Simulation summary

- PdCoAs4 (P2/m): r²SCAN shear elastic modulus 73.4 GPa, E-modulus 185 GPa, lateral contraction ratio ν 0.26, calculated density 7.55 g/cm^3, bulk modulus −V(∂P/∂V) 128 GPa, elastic anisotropy index Aᵁ 1.4
- Al2Cu3Y (Cmmm): r²SCAN shear elastic modulus 70.1 GPa, E-modulus 174 GPa, lateral contraction ratio ν 0.25, calculated density 5.89 g/cm^3, bulk modulus −V(∂P/∂V) 114 GPa, elastic anisotropy index Aᵁ 0.11
- InNbHf2 (P4/mmm): r²SCAN shear elastic modulus 49.2 GPa, E-modulus 129 GPa, lateral contraction ratio ν 0.31, calculated density 11.2 g/cm^3, bulk modulus −V(∂P/∂V) 115 GPa, elastic anisotropy index Aᵁ 1.7
- HfNb3Mo2 (P4/mmm): r²SCAN shear elastic modulus 47.3 GPa, E-modulus 130 GPa, lateral contraction ratio ν 0.38, calculated density 10.1 g/cm^3, bulk modulus −V(∂P/∂V) 179 GPa, elastic anisotropy index Aᵁ 1.8